First-principles data

At the r2SCAN+rVV10 level, Ba2Bi2O5 (barium bismuth oxide) (P21/c) shows a total magnetic moment per atom of 0.00 μ_B/atom.

According to an optimally tuned hybrid (PBE-based, with a spin-orbit correction), zinc phosphorus trisulfide (C2/m) has a calculated energy difference ΔE_g between the smallest direct and fundamental band gaps using the optimally tuned (OT) hybrid of 0.22 eV.

At the GGA-PBE level, intermetallic Cu2Be (I4/mcm) shows a density ρ of 7.14 g/cm3, a cohesive energy of 3.64 eV per atom and a total DOS at the Fermi energy of 0.22 per eV per atom.

According to r2SCAN+rVV10, GdBrCl (P63mc) has a density ρ of 5.41 g/cm3, an energy above the lowest-energy combination of other phases of 4 meV per atom and a cohesive energy of 4.56 eV per atom.

According to r2SCAN meta-GGA, intermetallic Lu5Pt2In (I4/mcm) has a formation energy per atom of -0.90 eV per atom.

At the GGA-PBE level, an intermetallic Pt2Cu(103) slab (I4/mmm) shows a surface energy per unit area of 1.48 J/m^2.

According to r2SCAN+rVV10, Rb2TiF6 (P-3m1) has a calculated energy band gap of 5.53 eV.

At the r2SCAN+rVV10 level, Y2Ni2I (yttrium nickel iodide) (R-3m) shows a total magnetic moment per atom of 0.00 μ_B/atom.

At the r2SCAN+rVV10 level, TlCaI3 (thallium calcium iodide) (Pnma) shows a formation energy per atom of -1.40 eV per atom.

At the r2SCAN+rVV10 level, CuGaSnSe4 (copper gallium tin selenide) (I-4) shows a density ρ of 5.49 g/cm3, an energy above the lowest-energy combination of other phases of 12 meV per atom and a cohesive energy of 3.56 eV per atom. Experiment gives CuGaSnSe4 (tetragonal) a density of 5.49 g/cm³ (directly measured).

According to r2SCAN+rVV10, Ag2Cd3Cl8 (silver cadmium chloride) (R-3m) has an atomic volume of 25.2 Å3/atom.

At the r2SCAN meta-GGA level, the (110) surface of LaS (Pm-3m) shows an E_vac − E_F of 1.75 eV. Experiment gives LaS (phase not stated) a work function of 3.73 eV (1500 K, thermionic emission).

According to r2SCAN meta-GGA, SrLaCuO4 (strontium lanthanum copper oxide) (I4mm) has an atomic volume of 13.1 Å3/atom.

At the r2SCAN meta-GGA level, Cu3I2Br (Imm2) shows a calculated energy band gap of 1.37 eV.

At the r2SCAN level, Zn-doped GaAs (10^19.4 cm⁻³) grown at 900 °C with an anion share of 0.5 shows a log10 p (cm^-3) of 19.40, an acceptor ionisation energy of 0.0222 eV, a log10 dopant solubility [cm^-3] of 20.67 and a supersaturation in energy terms of -0.697 eV.

According to r2SCAN+rVV10, LiGeBO4 (I-4) has an electron effective mass for density of states calculations of 0.58 m₀, a m*_e along the lightest axis of 0.54 m₀, an electron effective mass in the heaviest direction of 0.62 m₀, an energy of the next band above the CBM at the same k-point, relative to the CBM of 2.89 eV, a DOS effective mass m_d* for holes of 13.74 m₀ and a hole effective mass in the lightest direction of 3.76 m₀.